{"compound": "Ir3Rh(010) slab", "space_group": "C2/m, #12", "system": "film thickness 5.4 Å", "method": "PET-OMat-S (machine-learned potential)", "surface formation energy [J/m^2]": 2.77}
{"compound": "Mg2ZnSi2(001) slab", "space_group": "P2/c, #13", "system": "film thickness 13.3 Å", "method": "PET-OMAD-S (machine-learned potential)", "surface formation energy [J/m^2]": 0.83}
{"compound": "platinum(110) slab", "system": "film thickness 9.7 Å", "method": "PBEsol", "surface formation energy [J/m^2]": 2.26, "experiment": "Pt (Fm-3m): mean surface energy 2.28 J/m² (polycrystal)"}
{"compound": "VPdNi(110) slab", "space_group": "Imm2, #44", "system": "film thickness 4.3 Å", "method": "PBE", "surface formation energy [J/m^2]": 1.81}
{"compound": "ZrFePdSi2(100) slab", "space_group": "I-4m2, #119", "system": "film thickness 5.8 Å", "method": "PBE+rVV10L", "remark": "doubtful: it includes the strain energy of another functional's geometry", "surface formation energy [J/m^2]": 2.38}
{"compound": "Ru2GeSi", "space_group": "P21", "system": "(100) surface, 14.3 Å film", "method": "PBEsol", "surface formation energy [J/m^2]": 2.04}
{"compound": "B2NP(11-20) slab", "space_group": "P3m1, #156", "system": "film thickness 7.2 Å", "method": "PBE", "remark": "doubtful: it includes the strain energy of another functional's geometry", "surface formation energy [J/m^2]": -0.08}
{"compound": "MgZnO2(11-20) slab", "space_group": "P3m1, #156", "system": "film thickness 4.9 Å", "method": "PBE+D3", "remark": "doubtful: it includes the strain energy of another functional's geometry", "surface formation energy [J/m^2]": 1.46}
{"compound": "Ga5AsSb4(100) slab", "space_group": "Imm2, #44", "system": "film thickness 6.5 Å", "method": "SevenNet-0 (machine-learned potential)", "surface formation energy [J/m^2]": 0.38}
{"compound": "TiCoCuAl", "space_group": "P4mm", "system": "(110) surface, 4.0 Å film", "method": "PBE", "remark": "doubtful: it includes the strain energy of another functional's geometry", "surface formation energy [J/m^2]": 1.58}
{"compound": "rutile tungsten dioxide(001) slab", "system": "film thickness 5.3 Å", "method": "LDA", "remark": "doubtful: it includes the strain energy of another functional's geometry", "surface formation energy [J/m^2]": 1.80}
{"compound": "VMoAs2(10-10) slab", "space_group": "P-3m1, #164", "system": "film thickness 11.4 Å", "method": "PBE", "surface formation energy [J/m^2]": 1.28}
{"compound": "PdPb2(101) slab", "space_group": "I4/mcm, #140", "system": "film thickness 11.1 Å", "method": "PBEsol", "surface formation energy [J/m^2]": 0.63}
{"compound": "stishovite (SiO2)", "space_group": "P42/mnm", "system": "(001) surface, 8.1 Å film", "method": "MACE-MPA-0 (machine-learned potential)", "surface formation energy [J/m^2]": 2.55, "experiment": "SiO2 (amorphous): mean surface energy 0.26 J/m² (siloxane (Si-O-Si) surface)"}
{"compound": "BaCdPF(100) slab", "space_group": "P4/nmm, #129", "system": "film thickness 8.7 Å", "method": "PBE", "surface formation energy [J/m^2]": 0.58}
{"compound": "PtPdSi2(010) slab", "space_group": "Pmc2_1, #26", "system": "film thickness 12.2 Å", "method": "PBEsol", "remark": "doubtful: it includes the strain energy of another functional's geometry", "surface formation energy [J/m^2]": 2.25}
{"compound": "germanium monosulfide(11-20) slab", "space_group": "R3m, #160", "system": "film thickness 16.9 Å", "method": "PBEsol", "surface formation energy [J/m^2]": 0.35}
{"compound": "ZnBi(010) slab", "space_group": "Pbca, #61", "system": "film thickness 7.9 Å", "method": "PBEsol", "surface formation energy [J/m^2]": 0.16}
{"compound": "PbSi3C4(11-20) slab", "space_group": "P3m1, #156", "system": "film thickness 8.1 Å", "method": "PBEsol", "surface formation energy [J/m^2]": 1.24}
{"compound": "HfO2", "space_group": "P42/nmc", "system": "(100) surface, 9.0 Å film", "method": "r2SCAN+D3(BJ)-ATM", "surface formation energy [J/m^2]": 1.88}
{"compound": "iridium(001) slab", "system": "film thickness 5.8 Å", "method": "PBE", "surface formation energy [J/m^2]": 2.80}
{"compound": "WMoN(110) slab", "space_group": "P2/m, #10", "system": "film thickness 4.9 Å", "method": "r2SCAN", "surface formation energy [J/m^2]": 1.84}
{"compound": "ZrTaIr2Si2(100) slab", "space_group": "Pmn2_1, #31", "system": "film thickness 5.8 Å", "method": "LDA", "remark": "doubtful: it includes the strain energy of another functional's geometry", "surface formation energy [J/m^2]": 3.23}
{"compound": "InSn(100) slab", "space_group": "C2/m, #12", "system": "film thickness 10.8 Å", "method": "revPBE", "surface formation energy [J/m^2]": 0.22}